Computed values

r2SCAN+rVV10 gives fluorinated bixbyite Y2O3(111), with 3.1 bridging F per nm², after adsorbing 0.5 HF per nm² (1.94 nm² cell) (remark: from a provisional projection) a mean H-O ICOHP (added H bonded to 1 O) of -9.37 eV and a mean H-O bond order ICOBI (added H bonded to 1 O) of 0.82. r2SCAN+rVV10 gives HF-covered tetragonal SrTiO3(001), TiO2-terminated, at 5.0 HF per nm², starting from the bare surface (in-plane supercell area: 1.21 nm2) (remark: a rebuilt layer, which a real surface needn't reach; from a provisional projection) a mean H-O ICOHP (added H bonded to 1 O) of -9.13 eV and a mean H-O bond order ICOBI (added H bonded to 1 O) of 0.76. r2SCAN+rVV10 predicts that a-SiO2 (free OH termination) + 1.4 HF(ads)/nm² in a rearranged geometry (in-plane supercell area: 1.45 nm2) (remark: a rebuilt layer, which a real surface needn't reach; from a provisional projection; one patch of a glass that a learned potential made) has a mean H-O ICOHP (added H bonded to 1 O) of -9.32 eV and a mean H-O bond order ICOBI (added H bonded to 1 O) of 0.78. r2SCAN+rVV10 predicts that hydroxylated α-Al2O3(1-102), with 4.1 terminal OH and 4.1 bridging OH per nm², after adsorbing 6.6 HF per nm² (in-plane supercell area: 1.22 nm2) (remark: a rebuilt layer, which a real surface needn't reach; from a provisional projection; the starting surface has a lower form) has a mean H-O ICOHP (added H bonded to 1 O) of -9.26 eV and a mean H-O bond order ICOBI (added H bonded to 1 O) of 0.76.